DFT results

Calculations on Ca2PdGa3 (space group P63/mmc) with DFT (r2SCAN) yield a field gradient Vzz (Ca) of 1.12 ×10²¹ V/m², a field gradient's asymmetry (Ca) of 0.00, a quadrupole coupling size (Ca) of 1.11 MHz, a highest NQR line (Ca) of 0.237 MHz, a field gradient Vzz (Pd) of -1.29 ×10²¹ V/m² and a field gradient's asymmetry (Pd) of 0.00.
With DFT (r2SCAN), we obtain for orthorhombic Ti12NiGa3 (space group Pmmm) a mean Bader basin volume (Ti) of 13.5 Å³, a mean Bader basin volume (Ni) of 21.8 Å³ and a mean Bader basin volume (Ga) of 23.0 Å³.